Calculated properties

With DFT (r2SCAN), we obtain for a Zn atom (bonded to 3 O; 3.21 Å from the defect) at an O vacancy holding two H (charge 0; as two H on metals; the missing O was bonded to 1 In, 1 Ga and 1 Zn; nearest metals Ga at 1.7 Å, Zn at 1.8 Å, In at 2.7 Å, Zn at 2.8 Å and In at 3.5 Å) in reduced-density amorphous InGaZnO4 (ρ = 5.24 g cm⁻³) (remark: not checked against measurements; a learned potential made the glass; with the core hole its sign may differ) an initial-state Zn 1s core-level binding energy shift relative to the Zn average in the defect-free film of 0.23 eV and an initial-state chemical shift of the Zn 1s XPS binding energy from the same atom's defect-free value of 0.01 eV.

With DFT (r2SCAN), we obtain for a Zn atom (bonded to 4 O; 3.56 Å from the defect) at an O vacancy holding two H (charge +2; as one H on metal and a hydroxyl; the missing O was bonded to 2 Ga and 1 Zn; nearest metals Ga at 1.4 Å, Zn at 1.9 Å, Ga at 2.3 Å, Zn at 3.6 Å and Zn at 3.6 Å) in gallium zinc oxide (amorphous, 1 Ga per 5 Zn) (remark: not checked against measurements; a learned potential made the glass; includes a lasting rearrangement of the glass; without the cell's charged background, about 0.2 eV higher per unit of positive charge; with the core hole its sign may differ) an initial-state Zn 1s core-level binding energy shift relative to the Zn average in the defect-free film of -0.24 eV and an initial-state chemical shift of the Zn 1s XPS binding energy from the same atom's defect-free value of 0.02 eV.

With DFT (r2SCAN), we obtain for a Zn atom (bonded to 4 O; 3.34 Å from the defect) at an O vacancy (charge 0; the missing O was bonded to 3 Ga; nearest metals Ga at 1.6 Å, Ga at 1.7 Å, Ga at 2.4 Å, Ga at 2.8 Å and Ga at 3.2 Å) in a-InGaZnO (In:Ga:Zn = 1:4:1) (remark: not checked against measurements; a learned potential made the glass; with the core hole its sign may differ) an initial-state Zn 1s core-level binding energy shift relative to the Zn average in the defect-free film of 0.24 eV and an initial-state chemical shift of the Zn 1s XPS binding energy from the same atom's defect-free value of 0.02 eV.

Calculations on a Zn atom (bonded to 4 O; 3.22 Å from the defect) at interstitial H (charge -1; as a hydroxyl; nearest metals Ga at 2.3 Å, In at 2.5 Å, In at 2.7 Å, In at 2.9 Å and Zn at 3.2 Å) in a-InGaZnO (In:Ga:Zn = 2:2:1) with DFT (r2SCAN) (remark: not checked against measurements; a learned potential made the glass; metals trap two of the electrons, and in HSE06 such forms are almost never as stable as charge +1; without the cell's charged background, about 0.2 eV higher per unit of positive charge; with the core hole its sign may differ) yield an initial-state Zn 1s core-level binding energy shift relative to the Zn average in the defect-free film of 0.16 eV and an initial-state chemical shift of the Zn 1s XPS binding energy from the same atom's defect-free value of 0.34 eV.